{"formula": "RbGeBr₃", "sg": "Pna2₁", "case": "Hᵢ defect", "xc": "the study of a defect (r2SCAN+rVV10, against HSE06's band edges)", "formation energy of H_i⁺ at the VBM [eV]": 1.26}